At the PBE level, an atomically thin sheet of VMo2ReS8 shows a ΔE_mix vs. isostructural 2D Mo3ReS8 and 2D V3ReS8 of -73.67 meV atom⁻¹.